When Hg3GeF6 in R-3 is calculated with an independent-particle absorption spectrum (r²SCAN, shifted to HSE06's gap) (remark: by direct transitions alone, 0.44 eV above the indirect gap), the threshold energy hν for an absorption coefficient of 1 per micron is 3.36 eV. We ran r²SCAN with independent particles and HSE06's gap, where absorption reaches 1 per μm on K2O2 in Cmce (remark: by direct transitions alone, 0.25 eV above the indirect gap) and found that its threshold energy hν for an absorption coefficient of 1 per micron is 4.37 eV. We ran r²SCAN+rVV10 with independent particles and HSE06's gap, where absorption reaches 1 per μm on K3TaSe4 in I-43m and found that its threshold energy hν for an absorption coefficient of 1 per micron is 2.82 eV. We ran an independent-particle absorption spectrum (r²SCAN, shifted to HSE06's gap) on KTe in P-62m (remark: by direct transitions alone, 2.06 eV above the indirect gap) and found that its threshold energy hν for an absorption coefficient of 1 per micron is 3.09 eV. We ran r²SCAN+rVV10 with independent particles and G0W0's gap, where absorption reaches 1 per μm on Cs2Sn2S5 in P-43m (gap: G0W0, wavelength: 589, thickness: 500) and found that its threshold energy hν for an absorption coefficient of 1 per micron is 4.23 eV. We ran r²SCAN with independent particles and r²SCAN's gap, where absorption reaches 1 per μm on CsGeSiH in P3m1 and found that its threshold energy hν for an absorption coefficient of 1 per micron is 1.62 eV. We ran r²SCAN with independent particles and HSE06's gap, where absorption reaches 1 per μm on SeIBr in Cm (gap: HSE06, wavelength: 589, thickness: 500) and found that its threshold energy hν for an absorption coefficient of 1 per micron is 1.52 eV. When cubic perovskite CsCdF3 in Pm-3m (gap: own, wavelength: 589, thickness: 500) is calculated with r²SCAN with independent particles and r²SCAN's gap, where absorption reaches 1 per μm (remark: by direct transitions alone, 1.23 eV above the indirect gap), the threshold energy hν for an absorption coefficient of 1 per micron is 5.37 eV. We ran r²SCAN with independent particles and HSE06's gap, where absorption reaches 1 per μm on NaSrHfSbO6 in F-43m (remark: 0.94 eV above the gap) and found that its threshold energy hν for an absorption coefficient of 1 per micron is 6.40 eV. We ran r²SCAN with independent particles and HSE06's gap, where absorption reaches 1 per μm on CsP5 in Imm2 (remark: by direct transitions alone, 0.33 eV above the indirect gap) and found that its threshold energy hν for an absorption coefficient of 1 per micron is 2.88 eV. When InTe in P6_3/mmc is calculated with r²SCAN+rVV10 with independent particles and HSE06's gap, where absorption reaches 1 per μm, the threshold energy hν for an absorption coefficient of 1 per micron is 1.20 eV. When SnO in Pca2_1 is calculated with r²SCAN with independent particles and optB86b-vdW's gap, where absorption reaches 1 per μm (remark: by direct transitions alone, 0.54 eV above the indirect gap), the threshold energy hν for an absorption coefficient of 1 per micron is 2.26 eV. We ran r²SCAN+rVV10 with independent particles and r²SCAN+rVV10's gap, where absorption reaches 1 per μm on ScInS3 in R-3 (remark: by direct transitions alone, 0.29 eV above the indirect gap) and found that its threshold energy hν for an absorption coefficient of 1 per micron is 2.18 eV. We ran an independent-particle absorption spectrum (r²SCAN, shifted to HSE06's gap) on Hg4ScF5 in Cmmm (remark: by direct transitions alone, 1.36 eV above the indirect gap) and found that its threshold energy hν for an absorption coefficient of 1 per micron is 2.21 eV. When Sc2Hf2O7 in Amm2 is calculated with an independent-particle absorption spectrum (r²SCAN, shifted to HSE06's gap) (remark: by direct transitions alone, 0.33 eV above the indirect gap), the threshold energy hν for an absorption coefficient of 1 per micron is 5.34 eV. We ran an independent-particle absorption spectrum (r²SCAN+rVV10, shifted to HSE06's gap) on Ca2HgAs2 in Cmc2_1 and found that its threshold energy hν for an absorption coefficient of 1 per micron is 1.16 eV, its ion-clamped dielectric constant within the independent-particle approximation (IPA) is 11.01, its spread in the absorption edge across light polarizations is 0.21 eV, its birefringence Δn at 1310 nm is 0.249, its n at 1310 nm is 3.51 and its theoretical absorption onset relative to the band gap is 0.24 eV. We ran r²SCAN+rVV10 with independent particles and HSE06's gap, where absorption reaches 1 per μm on GaAl2AsS3 in Cm (remark: by direct transitions alone, 0.68 eV above the indirect gap) and found that its threshold energy hν for an absorption coefficient of 1 per micron is 2.77 eV. We ran an independent-particle absorption spectrum (r²SCAN, shifted to HSE06's gap) on double perovskite Ba2MgUO6 and found that its threshold energy hν for an absorption coefficient of 1 per micron is 4.01 eV, its ion-clamped dielectric constant within the independent-particle approximation (IPA) is 3.96, its Abbe number is 33.8, its spread in the absorption edge across light polarizations is 0.00 eV and its theoretical absorption onset relative to the band gap is 0.07 eV. When GeTe in Pnma is calculated with r²SCAN+rVV10 with independent particles and r²SCAN+rVV10's gap, where absorption reaches 1 per μm (remark: by direct transitions alone, 0.68 eV above the indirect gap), the threshold energy hν for an absorption coefficient of 1 per micron is 0.98 eV. When BaAg2S2 in P-3m1 (gap: HSE06, wavelength: 589, thickness: 500) is calculated with r²SCAN with independent particles and HSE06's gap, where absorption reaches 1 per μm, the threshold energy hν for an absorption coefficient of 1 per micron is 2.01 eV. When InSn2Br5 in I4/mcm is calculated with r²SCAN+rVV10 with independent particles and HSE06's gap, where absorption reaches 1 per μm (remark: by direct transitions alone, 0.27 eV above the indirect gap), the threshold energy hν for an absorption coefficient of 1 per micron is 3.08 eV. When AgSiAs in R3m is calculated with r²SCAN with independent particles and r²SCAN's gap, where absorption reaches 1 per μm (remark: by direct transitions alone, 0.51 eV above the indirect gap), the threshold energy hν for an absorption coefficient of 1 per micron is 1.49 eV. We ran an independent-particle absorption spectrum (r²SCAN+D4, shifted to HSE06's gap) on 1T-TiS2 (remark: by direct transitions alone, 0.52 eV above the indirect gap) and found that its threshold energy hν for an absorption coefficient of 1 per micron is 1.16 eV. We ran r²SCAN with independent particles and HSE06's gap, where absorption reaches 1 per μm on Ba4BeO3Te2 in P6_3/mmc (remark: by direct transitions alone, 0.16 eV above the indirect gap) and found that its threshold energy hν for an absorption coefficient of 1 per micron is 3.34 eV. We ran r²SCAN with independent particles and G0W0's gap, where absorption reaches 1 per μm on Te2Se in C2 (remark: by direct transitions alone, 0.08 eV above the indirect gap) and found that its threshold energy hν for an absorption coefficient of 1 per micron is 0.91 eV. We ran r²SCAN with independent particles and HSE06's gap, where absorption reaches 1 per μm on RbSbB2O6 in Pmn21 (remark: by direct transitions alone, 0.53 eV above the indirect gap) and found that its threshold energy hν for an absorption coefficient of 1 per micron is 5.37 eV. We ran r²SCAN with independent particles and HSE06's gap, where absorption reaches 1 per μm on CsLuCdSe3 in Cmcm and found that its threshold energy hν for an absorption coefficient of 1 per micron is 3.16 eV. When SrTiCl6 in P4_2/m is calculated with r²SCAN+rVV10 with independent particles and HSE06's gap, where absorption reaches 1 per μm, the threshold energy hν for an absorption coefficient of 1 per micron is 3.49 eV. We ran an independent-particle absorption spectrum (r²SCAN+D4, shifted to HSE06's gap) on NbOBr2 in Imm2 (remark: by direct transitions alone, 0.38 eV above the indirect gap) and found that its threshold energy hν for an absorption coefficient of 1 per micron is 2.18 eV. We ran r²SCAN+rVV10 with independent particles and HSE06's gap, where absorption reaches 1 per μm on delafossite CuInO2 (remark: by direct transitions alone, 1.41 eV above the indirect gap) and found that its threshold energy hν for an absorption coefficient of 1 per micron is 3.14 eV. When CsMoO2(AsO4) in Fddd is calculated with r²SCAN with independent particles and HSE06's gap, where absorption reaches 1 per μm, the threshold energy hν for an absorption coefficient of 1 per micron is 4.45 eV. When LiIn2PS2 in I-4m2 is calculated with r²SCAN+rVV10 with independent particles and r²SCAN+rVV10's gap, where absorption reaches 1 per μm, the threshold energy hν for an absorption coefficient of 1 per micron is 1.76 eV.